First-principles data

Formula	System	Functional	Remark	⁶⁷Zn quadrupolar coupling constant C_Q [MHz]
amorphous InGaZnO4	Zn atom (bonded to 4 O; 4.00 Å from the defect) at an O vacancy (charge 0; the missing O was bonded to 1 In, 1 Ga and 2 Zn; nearest metals In at 1.7 Å, Zn at 1.9 Å, Zn at 2.1 Å, Ga at 2.6 Å and In at 3.3 Å)	LAK on r2SCAN geometries	such values missed their lab check; a learned potential made the glass	16.3
amorphous In-Ga-Zn oxide (In:Ga:Zn = 1:3:6)	Zn atom (bonded to 4 O; 3.30 Å from the defect) at an O vacancy (charge 0; the missing O was bonded to 1 Ga and 3 Zn; nearest metals Zn at 1.4 Å, Zn at 1.6 Å, Zn at 2.0 Å, Ga at 2.5 Å and Zn at 2.9 Å)	HSE06 on r2SCAN geometries	such values missed their lab check; a learned potential made the glass	18.4